First-principles data

r²SCAN with a full core hole run on glassy InGaZnO4, O atom (neighbours Ga at 1.92 Å (which has 4 O), Ga at 1.94 Å (4 O), Zn at 1.99 Å (5 O), In at 2.28 Å (6 O); 2.47 Å from the defect) at an O vacancy (charge +2; the missing O was bonded to 2 In and 1 Ga; nearest metals Ga at 2.4 Å, In at 2.5 Å, In at 2.5 Å, Ga at 3.0 Å and Zn at 3.1 Å), broadening width 1 eV, energies corrected to reproduce the experimental peak in ZnO (remark: not checked against measurements; a learned potential made the glass) finished: absolute height of the 1st of 3 peaks in the oxygen K-edge absorption spectrum = 1.59 Mb, O K-edge absorption cross section at the 2nd of 3 peaks = 0.66 Mb, photoabsorption cross-section σ at the 3rd of 3 O K-edge peaks = 0.44 Mb